Simulation summary

With DFT-HSE06, we obtain for Sn in place of Si at the interface of CoSi2(111) on Si(111), type B (1.95×10¹⁴ per cm²) (remark: an idealized interface; the same calculation in r2SCAN failed its lab check) an electron barrier height of 0.62 eV and a p-type Schottky barrier height of 0.54 eV.
Calculations on C in place of As at the interface of ErAs(001) on GaAs(001), ending in As (1.56×10¹⁴ per cm²) with DFT-r2SCAN (remark: an idealized interface; this method failed its lab check on Si and Ge) yield a relative energy (As site in bulk-like GaAs vs. main interface site) of 0.26 eV, an energy at the As site in the seventh atomic layer of GaAs relative to the main interface site of 0.18 eV, an energy on the As site in the third GaAs atomic layer relative to the main interface site of 0.00 eV, an energy on the As site in the first atomic layer of GaAs relative to the main interface site of 0.76 eV and a relative energy (As site in bulk-like ErAs vs. main interface site) of 1.04 eV.
With r2SCAN+rVV10, we obtain for a LiTaO₃(11-20)/Ni(100) junction (remark: this method missed its lab check) an out-of-plane optical permittivity ε_∞,⊥ of the film of 4.68.
Calculations on SiH (2L) with r2SCAN+rVV10 (remark: this method failed a lab check: normal stiffness) yield an interlayer normal stiffness of 22.6 GPa/nm.
Calculations on 1L-arsenene supported on TaSe₂ with r2SCAN+rVV10 with HSE06 band edges (remark: this method failed a lab check: a barrier's change between two contacts, against spectra) yield a Schottky barrier height for electrons of 1.677 eV and a Schottky barrier height for holes of 0.428 eV.
Calculations on a TaN(10-11) (P-6m2)/TiRe(111) junction with r2SCAN+rVV10 yield a work of separation W_sep of 5.16 J/m2, a minimum atom–atom distance between film and substrate of 2.06 Å and a work function of TaN minus that of TiRe of -0.08 eV.
With r2SCAN+rVV10, we obtain for a Zr₅Ge₃(10-10)/InGaSb₂(100) [zincblende (110)] junction (remark: this method failed a lab check: work of separation) a work of separation W_sep of 2.22 J/m2.
Calculations on I4/mmm CaO2(001) on F-43m SiGe(110) with r2SCAN+rVV10 with HSE06 band edges yield an E_v(CaO₂) - E_v(SiGe) of -2.35 eV and an E_c(CaO₂) - E_c(SiGe) of 1.75 eV.
Calculations on crystalline Mo₃NbN₄ in contact with a-ZrO₂, with 4.5 interfacial O atoms per nm² with DFT-r2SCAN (remark: a learned potential made the glass) yield a metal work function after separation from the dielectric of 5.944 eV.
With DFT-HSE06, we obtain for interfacial Bi occupying an Ge-or-Si site in the PtSi(110)/Si₀.₅Ge₀.₅(111) contact (1.25×10¹⁴ per cm²) (remark: the Fermi level reaches a band edge; a lone dopant may differ; an idealized interface; the same calculation in r2SCAN failed its lab check) an electron barrier height of 0.79 eV and a p-type Schottky barrier height of 0.13 eV.
Calculations on a TmAu(100)/Na₂PtO₂(001) junction with r2SCAN+rVV10 yield a minimum atom–atom distance between film and substrate of 2.08 Å and an interfacial dipole of 2.01 eV.
Calculations on F interstitial at the Sc₃Si₅(11-20)/Si(001) interface (1.12×10¹⁴ per cm²) with DFT-HSE06 (remark: another sort of site lies lower; an idealized interface; the same calculation in r2SCAN failed its lab check) yield an electron barrier height of 0.30 eV and a p-type Schottky barrier height of 0.85 eV.
Calculations on Pm-3m YPd3(110) on R3m BaTiO3(11-20) with r2SCAN+rVV10 yield a minimum atom–atom distance between film and substrate of 2.31 Å and an interfacial dipole of -0.28 eV.
Calculations on TiC on O-terminated diamond(111) with r2SCAN with HSE06 band edges (remark: this method failed its lab check) yield a Schottky barrier height for electrons of 3.54 eV and a Schottky barrier height for holes of 1.76 eV.
With DFT-r2SCAN, we obtain for NiSi(100)/Si(111) contact with B dopant atoms on interfacial Si sites (0.65×10¹⁴ per cm²) (remark: a nearly equal site gives another shift; the contact is strongly strained; the reference site may not be converged; an idealized interface; this method failed its lab check) a solute segregation energy ΔE_seg referenced to a bulk-like site in Si of -0.50 eV and an interfacial segregation energy relative to bulk NiSi of -1.15 eV.
With DFT-HSE06, we obtain for the ZnSnAs₂(100)/ZnSe(100) heterointerface, lattice match 2 (remark: not checked against measurements) an E_v(ZnSnAs₂) - E_v(ZnSe) of 1.38 eV and an E_c(ZnSnAs₂) - E_c(ZnSe) of -0.30 eV.
Calculations on a Zr₂InN(0001)/Te(10-10) junction with r2SCAN+rVV10 yield a minimum atom–atom distance between film and substrate of 2.80 Å and an interfacial dipole of 0.05 eV.
Calculations on Pbca HfO2(010) on Fm-3m ZrN(100) with r2SCAN+rVV10 (remark: an idealized interface; this method failed its lab check) yield a static (relaxed-ion) inverse interfacial capacitance of 0.7 m²/F and a relaxed-ion EOT penalty of 0.2 Å.
Calculations on Pbcn Rh2S3(100) on Pnma YCuS2(100) with r2SCAN+rVV10 with HSE06 band edges yield an E_v(Rh₂S₃) - E_v(YCuS₂) of 0.28 eV and an E_c(Rh₂S₃) - E_c(YCuS₂) of -1.22 eV.
With r2SCAN+rVV10 with HSE06 band edges, we obtain for a film of Ag(111) on Sr-terminated SrHfO₃(010) (orthorhombic perovskite type) a Schottky barrier height for electrons of 3.13 eV.
Calculations on a-La₀.₆Be₀.₄O₁.₃ on a GaN substrate with r2SCAN with hybrid band edges (remark: a learned potential made the glass; this method failed a lab check: barrier for electrons) yield a conduction band offset (barrier for electrons) of 1.745 eV.
Calculations on Al in contact with a-Al₂O₃ with DFT-r2SCAN (remark: a learned potential made the glass; this method failed a lab check: effective work function on HfO₂) yield an effective work function of 3.763 eV.
Calculations on a film of Ag(111) on NaCl(001) (rock salt type) with r2SCAN+rVV10 with HSE06 band edges yield a Schottky barrier height for electrons of 2.85 eV. In the lab, Ag on NaCl shows a Schottky barrier for electrons of 4.3 eV (single crystal, evaporated Ag on cleaved face, from threshold wavelength only, internal photoemission).
With a dielectric-dependent hybrid with spin–orbit coupling, we obtain for the β-Ga₂O₃/β-AlGa₀.₅In₀.₅O₃ heterojunction, pseudomorphic on β-In₀.₂₅Ga₁.₇₅O₃(010) an E_c(β-AlGa0.5In0.5O3) - E_c(β-Ga2O3) of 0.159 eV, a calculated E_g(β-Ga₂O₃) of 4.856 eV and a calculated E_g(β-AlGa0.5In0.5O3) of 5.085 eV.
With r2SCAN with HSE06 band edges, we obtain for largely disordered MgSr in contact with a-ZrO₂, with 7 interfacial O atoms per nm² (remark: a learned potential made the glass; doubtful) a Schottky barrier height for holes of 4.378 eV.
Calculations on a-Sc₀.₉Hf₀.₁O₁.₅₅ on a 1L-MoS₂ substrate with r2SCAN with hybrid band edges (remark: a learned potential made the glass; this method failed its lab check) yield a conduction band offset (barrier for electrons) of 2.946 eV and a valence band offset (barrier for holes) of 0.813 eV.
With r2SCAN+rVV10, we obtain for a Hf₂S(0001)/Te(10-10) junction a minimum atom–atom distance between film and substrate of 2.79 Å and an interfacial dipole of -0.38 eV.
With r2SCAN+rVV10, we obtain for a TiSi(001)/RbAu(110) junction a minimum atom–atom distance between film and substrate of 2.58 Å and an interfacial dipole of 1.59 eV.
With r2SCAN+rVV10, we obtain for a NaCl(110)/tetragonal PbTiO₃(100) junction a work of separation W_sep of 0.88 J/m2, a minimum atom–atom distance between film and substrate of 2.40 Å and an interfacial dipole of 0.89 eV.
With r2SCAN+rVV10, we obtain for a Sr₂SnS₄(100)/Zn₂SiO₄(11-20) junction a work of separation W_sep of 0.89 J/m2, a minimum atom–atom distance between film and substrate of 2.30 Å and an interfacial dipole of -1.82 eV.
With r2SCAN with hybrid band edges, we obtain for a-ScO₁.₀₉N₀.₂₇ on a 3C-SiC substrate (remark: a learned potential made the glass; this method failed its lab check) a conduction band offset (barrier for electrons) of 1.811 eV and a valence band offset (barrier for holes) of 0.227 eV.
Calculations on WSi₂(110)/Si(001) contact with Bi dopant atoms on interfacial Si sites (1.12×10¹⁴ per cm²) with DFT-HSE06 (remark: the reference site may not be converged; an idealized interface; the same calculation in r2SCAN failed its lab check) yield a solute segregation energy ΔE_seg referenced to a bulk-like site in Si of -0.97 eV, an interfacial segregation energy relative to bulk WSi₂ of -3.65 eV and a partition energy ΔE_part (WSi₂ − Si) of 2.69 eV.